First-principles data

Formula & Space group & Case & Method & Remark & ΔEf [eV] \\
\hline
Nb3Ti5Si8 & Cmmm & neutral Nb vacancy (next to 2 Nb, 8 Si and 2 Ti), 32-atom cell, from the pure elements & r2SCAN meta-GGA & - & 1.8 \\
Mg3ZnO4 & Cmmm & neutral Zn-on-Mg antisite (site 2 of 2), 32-atom cell, from the pure elements & DFT (PBEsol) & - & 2.8 \\
HfSi4C5 & I-4 & neutral C interstitial, 40-atom cell, from the pure elements & DFT (PBEsol) & - & 4.3 \\
zinc-blende GaAs & F-43m & neutral As-on-Ga antisite, 32-atom cell, As-rich & RPBE & doubtful: it includes the strain energy of another functional's geometry & 1.7 \\
Mo2Ta2CN3 & P3m1 & neutral Mo-on-Ta antisite (next to 6 N), 32-atom cell, from the pure elements & DFT (PBE) & - & 1.0 \\
Ti4CN3 & Cmmm & neutral N-site vacancy (site 2 of 2), 32-atom cell, from the pure elements & r2SCAN meta-GGA & - & 2.8 \\
magnesium monosulfide (MgS) & P6_3mc & neutral S-site vacancy (site 2 of 4), 48-atom cell, Mg-rich & DFT (PBEsol) & - & 1.4 \\
K3NbO8 & I-42m & neutral K vacancy (12-fold site), 24-atom cell, from the pure elements & MACE-MPA-0 (machine-learned potential) & - & 3.5 \\
WRu2IrO8 & Cmmm & neutral O-site vacancy (next to 1 Ir and 2 Ru), 24-atom cell, from the pure elements & DFT (PBEsol) & - & 3.6 \\
ScGaAl2P4 & P4/mmm & neutral Ga-site vacancy, under +3% of biaxial strain in the (001) plane, 32-atom cell, from the pure elements & DFT (PBE) & doubtful: it includes the strain energy of another functional's geometry & 2.1 \\
ScGeBi3Te7 & P3m1 & neutral Te vacancy (site 4 of 7), 36-atom cell, from the pure elements & DFT-LDA & doubtful: it includes the strain energy of another functional's geometry & 1.5 \\
HfSn3C4 & P-43m & neutral Sn-site vacancy, 32-atom cell, from the pure elements & MACE-MPA-0 (machine-learned potential) & - & 4.4 \\